DFT results

formula; case; theory; remark; result
a free-standing (100) film of 8 cation layers cut from tetragonal (P42/nmc) Hf0.5Zr0.5O2; indexed on a 3.6 × 3.6 × 5.2 Å cell, Hf and Zr in alternate planes, with 1 × (O replaced by 2 Cl) on each face per 37 Å² cell; PBEsol on r2SCAN+rVV10 geometries; "not checked against measurements; the bare film is only metastable"; ΔE_rxn per O exchanged for 2 Cl (clean-slab reference, HCl consumed, H2O formed, negative if favored) -2.521 eV
isolated slab with 6 metal-atom layers built from bulk ferroelectric Pca21 ZrO2 in the (100) orientation; polar direction c, surface excess of 1 O per 26 Å² on each side, as peroxo species; one-shot HSE06 on r2SCAN+rVV10 orbitals and geometries; "not checked against measurements; the bare film is only metastable; it may have no barrier to the lower form; only metastable"; "ΔE_rxn for bare film + O2 → surface peroxide, per O added (negative if exothermic) 0.234 eV; IP − IP_bare (each from the bulk valence band edge and averaged over both faces) -0.10 eV"
isolated slab with 3 metal-atom layers built from bulk ferroelectric Pca21 HfO2 in the (111) orientation; c as the polar axis, 1×2 slab, 1 O²⁻ removed from the negative side and placed on the positive side in each 90 Å² cell; LDA on r2SCAN+rVV10 geometries; not checked against measurements; "energy change relative to the bare film per pair of surface charges added (negative = favorable) -0.212 eV; E_vac(P+ face) − E_vac(P− face) 0.16 eV"